Calculated properties

monoclinic WTa2K2O9 (Cm), temperature: 800 by PET-MAD corrected by r2SCAN => difference between the largest and the smallest expansion along the cell's axes, from 300 K to 800 K, in dynamics under a potential corrected by DFT 1.0 10⁻⁶/K